Q: What does band alignment (HSE06, as a correction to r²SCAN) give for the Hf₂ThO₆ (2 0 1) surface in Pnma (against: GaN) (remark: about 0.7 eV less on a face of like energy)?
A: The HSE06 conduction band offset relative to GaN is 2.57 eV.

Task: estimate the band alignment (HSE06, as a correction to r²SCAN) result for the SnZrSr₂Si₂O₁₀ (1 1 0) surface in P1̄ (against: GaN).
Answer: HSE06 conduction band offset relative to GaN 1.39 eV, valence-band discontinuity ΔEv seen by holes from GaN (HSE06 hybrid functional) 1.21 eV and lower of the HSE06 electron and hole injection barriers from GaN 1.21 eV

Q: What does band alignment (HSE06, as a correction to r²SCAN) give for the Hf₃AlLaSr₅Ge₂O₁₈ (112̄0) surface in P3?
A: The HSE06 conduction band offset relative to GaN is 2.18 eV, the valence-band discontinuity ΔEv seen by holes from GaN (HSE06 hybrid functional) is 1.03 eV and the HSE06 limiting barrier height from GaN at the most stable surface is 1.03 eV.

Task: estimate the band alignment (HSE06, as a correction to r²SCAN) result for the (0001) surface of GaAlO3 in R32 (remark: from the mean of two faces 0.3 eV apart).
Answer: HSE06 conduction band offset relative to GaN 1.74 eV, valence-band discontinuity ΔEv seen by holes from GaN (HSE06 hybrid functional) 1.12 eV and HSE06 limiting barrier height from GaN at the most stable surface 1.12 eV

Task: estimate the band alignment (HSE06, as a correction to r²SCAN) result for the (101) surface of LaBO3 in Pnma (against: GaN).
Answer: HSE06 conduction band offset relative to GaN 3.23 eV, valence-band discontinuity ΔEv seen by holes from GaN (HSE06 hybrid functional) 0.24 eV and HSE06 limiting barrier height from GaN at the most stable surface 0.24 eV

Task: estimate the band alignment (HSE06, as a correction to r²SCAN) result for the normal spinel Al₂MgO₄ (1 0 0) surface.
Answer: HSE06 conduction band offset relative to GaN 2.92 eV, valence-band discontinuity ΔEv seen by holes from GaN (HSE06 hybrid functional) 1.08 eV and HSE06 limiting barrier height from GaN at the most stable surface 1.08 eV

Q: What does band alignment (HSE06, as a correction to r²SCAN+rVV10) give for the InBrCl₂ (1 1 1) surface in Fddd (against: GaN)?
A: The HSE06 conduction band offset relative to GaN is -1.43 eV, the valence-band discontinuity ΔEv seen by holes from GaN (HSE06 hybrid functional) is 2.33 eV and the lower of the HSE06 electron and hole injection barriers from GaN is -1.43 eV.